Computed values

Y6MgFe2 in Immm, (010) surface by DFT-r2SCAN → specific surface energy 1.15 J m⁻²
MoLa2N3 in Immm, #71, (101)-oriented surface by DFT-r2SCAN → specific surface energy 1.24 J m⁻²
SiAs4Se8 in F-43m, #216, (311)-oriented surface by r2SCAN+rVV10 → specific surface energy 0.31 J m⁻²
Zr5Ga2C3 in R-3m, (01-15) surface by DFT-PBEsol → specific surface energy 2.05 J m⁻²